DFT results

r2SCAN+rVV10 predicts that C6H4N2Se (P21/c) has an effective mass of holes in the [101] direction of 4.4 m_e, a hole effective mass along the b axis of 6.2 m_e and an effective mass of holes in a direction inclined at 21° to [10−1] of 27 m_e.
r2SCAN+U predicts that BiFe(BO3)2 (R-3) has a m* of holes parallel to the (001) plane of 1.7 m_e and a mh* along c of 2.1 m_e.
r2SCAN+rVV10 gives BaSrSb2 (P-62m) a m* of holes parallel to the (001) plane of 0.77 m_e and a mh* along c of 0.43 m_e.
r2SCAN predicts that Li5Cu(PO4)2 (Pm) has a valence-band hole effective mass at an angle of 5° to the reciprocal axis a* of 3.4 m_e, a hole effective mass along the b axis of 5.5 m_e and a mh* (5° from c) of 43 m_e.
r2SCAN+rVV10 predicts that Tl2HgSiS4 (I-42m) has a m* of holes parallel to the (001) plane of 0.70 m_e and a mh* along c of 4.0 m_e.
r2SCAN gives KTlIrF6 (P-31c) a m* of holes parallel to the (001) plane of 10 m_e and a mh* along c of 20 m_e.
r2SCAN+rVV10 predicts that K2ZrTeS2 (Cmcm) has a hole effective mass along the b axis of 0.44 m_e, a mh* along c of 0.92 m_e and an a-axis hole effective mass of 4.6 m_e.
r2SCAN+rVV10 predicts that AgBiNpS4 (Imma) has a mh* along c of 0.61 m_e, a hole effective mass along the b axis of 0.69 m_e and an a-axis hole effective mass of 1.0 m_e.
r2SCAN+U+rVV10 predicts that Cs3Tl3CrBr8 (C2/m) has an a-axis hole effective mass of 7.1 m_e and a hole effective mass along the b axis of 20 m_e.
r2SCAN gives BaPt(AsO4)2 (C2/m) a hole effective mass along the b axis of 1.4 m_e and an a-axis hole effective mass of 1.9 m_e.
r2SCAN+U gives Zn2FeAl3O8 (R-3m) a m* of holes parallel to the (001) plane of 5.0 m_e and a mh* along c of 26 m_e.
r2SCAN predicts that γ-Na2ZrF6 has a hole effective mass along the b axis of 3.9 m_e and an a-axis hole effective mass of 4.1 m_e.
r2SCAN+U predicts that Ca2HfVO6 (P21/c) has an effective mass of holes in a direction inclined at 25° to [101] of 5.5 m_e, an effective mass of holes in a direction inclined at 10° to [10−1] of 7.1 m_e and a hole effective mass along the b axis of 8.7 m_e.
r2SCAN predicts that Gd2W2O9 (Pbcn) has a hole effective mass along the b axis of 1.1 m_e and a mh* along c of 5.4 m_e.
r2SCAN predicts that CdSnP14 (Pnma) has a hole effective mass along the b axis of 0.43 m_e, a mh* along c of 2.2 m_e and an a-axis hole effective mass of 5.6 m_e.
r2SCAN predicts that LaNbO4 (I41/a) has a m* of holes parallel to the (001) plane of 2.6 m_e and a mh* along c of 7.4 m_e.
r2SCAN+rVV10 gives C5H5F5O2Zn (P-1) an effective mass of holes in a direction inclined at 7° to [11−1] of 4.0 m_e and an effective mass of holes in a direction inclined at 3° to [1−11] of 22 m_e.
r2SCAN+rVV10 predicts that K2NpGeS4 (P2/m) has an a-axis hole effective mass of 0.40 m_e, a hole effective mass along the b axis of 3.2 m_e and an out-of-plane hole effective mass (⊥ ab) of 21 m_e.
r2SCAN+U+rVV10 predicts that Cs2RbTiCl6 (C2/m) has an effective mass of holes in a direction inclined at 3° to [10−1] of 10 m_e, a hole effective mass along the b axis of 13 m_e and a mh* (22° from c*) of 36 m_e.
r2SCAN gives Sr2ZnS3 (Pnma) a mh* along c of 1.0 m_e, an a-axis hole effective mass of 1.1 m_e and a hole effective mass along the b axis of 2.6 m_e.
r2SCAN+rVV10 gives Cs2CdCl2F2 (I4/mmm) a m* of holes parallel to the (001) plane of 2.6 m_e and a mh* along c of 50 m_e.
r2SCAN+rVV10 predicts that Ra3SrSe4 (Cmmm) has a hole effective mass along the b axis of 0.80 m_e, an a-axis hole effective mass of 0.92 m_e and a mh* along c of 0.98 m_e.
r2SCAN+rVV10 predicts that CuClF4 (P2/c) has an effective mass of holes in a direction inclined at 15° to [10−1] of 9.7 m_e, an effective mass of holes in a direction inclined at 2° to [101] of 37 m_e and a hole effective mass along the b axis of 46 m_e.
r2SCAN gives NdV2O6(IO3) (Pbcm) a hole effective mass along the b axis of 2.7 m_e, a mh* along c of 11 m_e and an a-axis hole effective mass of 12 m_e.
r2SCAN+U predicts that CuNiGe2O6 (C2/c) has an effective mass of holes in a direction inclined at 2° to [10−1] of 4.6 m_e and a hole effective mass along the b axis of 15 m_e.
r2SCAN gives TlAs2O6 (P-31m) a m* of holes parallel to the (001) plane of 2.6 m_e and a mh* along c of 0.99 m_e.
r2SCAN+U+rVV10 gives VCl4 (P-1) an effective mass of holes in a direction inclined at 17° to [1−10] of 4.6 m_e, an effective mass of holes in a direction inclined at 25° to [10−1] of 9.8 m_e and an effective mass of holes in a direction inclined at 13° to [111] of 17 m_e.
r2SCAN predicts that AgSc(SO4)2 (C2/m) has a mh* (20° from c*) of 3.2 m_e, a hole effective mass at 20 degrees from the crystallographic a direction of 8.1 m_e and a hole effective mass along the b axis of 10 m_e.
r2SCAN gives Cr3RhS6 (R-3) a m* of holes parallel to the (001) plane of 1.2 m_e and a mh* along c of 1.3 m_e.
r2SCAN gives Rb4Zn2SnGe (Amm2) a hole effective mass along the b axis of 1.0 m_e, an a-axis hole effective mass of 1.1 m_e and a mh* along c of 3.4 m_e.
r2SCAN+rVV10 predicts that Na2Sc2USe6 (C2/m) has a hole effective mass along the b axis of 3.2 m_e, an a-axis hole effective mass of 4.1 m_e and an out-of-plane hole effective mass (⊥ ab) of 39 m_e.
r2SCAN+U+rVV10 gives Mo3SCl7 (Cm) a hole effective mass at 5 degrees from the crystallographic a direction of 3.6 m_e, a mh* (5° from c*) of 4.7 m_e and a hole effective mass along the b axis of 6.2 m_e.